DFT results

## Hf₂NbIrO₈ [Cmm2]
r2SCAN meta-GGA results
bulk modulus B: 244 GPa

## Mg2ScGe [P4/mmm]
DFT (PBEsol) results
bulk modulus B: 64 GPa

## Ti₄RuCu [P4/mmm]
HSE06 hybrid DFT results
bulk modulus B: 151 GPa

## Cd4Br3Cl5 [Pm]
rVV10 results
bulk modulus B: 23 GPa

## Sc₂Ga₃AlN₆ [Cmmm]
PET-OMAD-S (machine-learned potential) results
bulk modulus B: 214 GPa

## SrYPt₂Zn₂ [P-3m1]
BEEF-vdW results
bulk modulus B: 64 GPa

## BaMn₂BiAs [I4mm]
r2SCAN meta-GGA results
remark: not the ground state; doubtful: it relaxed to a cell whose proportions differ from the given one's by over 8%
bulk modulus B: 39 GPa

## MgAl2GeO6 [R3]
rigid-ion Morse (force field) results
bulk modulus B: 229 GPa

## AlP [P4₂/mnm]
DFT (PBEsol) results
bulk modulus B: 79 GPa
lab value: AlP (F-43m): bulk modulus = 95 GPa

## hR24-WB3 [R-3m]
DFT (PBEsol) results
bulk modulus B: 300 GPa

## BeZn₂CdTe₄ [P-42m]
DFT (PBEsol) results
bulk modulus B: 50 GPa

## ZnLaLuSiO₆ [R3]
DFT (PBEsol) results
bulk modulus B: 169 GPa

## Hg₄S₂SeTe [I-42m]
Stillinger-Weber (force field) results
bulk modulus B: 56 GPa

## InAl2P2As [P3m1]
GFN1-xTB (tight binding) results
bulk modulus B: 66 GPa

## Mg5Ti3 [I4/mmm]
PET-OMAD-S (machine-learned potential) results
bulk modulus B: 60 GPa

## Ti₃GeO₈ [C222]
DFT (PBEsol) results
bulk modulus B: 191 GPa

## NiRhAl₂ [R3m]
DFT (PBEsol) results
bulk modulus B: 152 GPa

## Be₃CdZn₂Se₆ [P3m1]
DFT (PBEsol) results
bulk modulus B: 67 GPa

## TaPt₂ [I4/mmm]
r2SCAN meta-GGA results
bulk modulus B: 271 GPa

## CsKS [R-3m]
MACE-MPA-0 (machine-learned potential) results
bulk modulus B: 15 GPa

## Ir2AuZn3 [P4/mmm]
DFT (PBEsol) results
bulk modulus B: 198 GPa

## Te₃Se₅O₁₈ [R3]
MACE-MPA-0+D3(BJ) (machine-learned potential) results
bulk modulus B: 44 GPa

## Ba₂FeAgO₆ [Fm-3m]
DFT (PBEsol) results
remark: not the ground state
bulk modulus B: 126 GPa

## Ca₃Ag [P-6m2]
DFT (PBEsol) results
bulk modulus B: 22 GPa

## LiNbPtZn [F-43m]
PET-OMat-S (machine-learned potential) results
bulk modulus B: 143 GPa

## Na4PdPtH4 [Cmmm]
PET-MAD-S 1.6 (machine-learned potential) results
bulk modulus B: 30 GPa

## SnPbSi₆ [P-42m]
r2SCAN meta-GGA results
bulk modulus B: 74 GPa

## Sc6Li2CdGa3 [Immm]
DFT (PBEsol) results
bulk modulus B: 71 GPa

## Hg₆S₄SeTe [P3m1]
PET-OMat-S (machine-learned potential) results
bulk modulus B: 43 GPa

## KRhSe₂ [R3m]
DFT (PBEsol) results
bulk modulus B: 58 GPa

## PbCdSnS₃ [P3m1]
DFT (PBEsol) results
bulk modulus B: 68 GPa

## Sc2SSe2 [Immm]
r2SCAN meta-GGA results
bulk modulus B: 56 GPa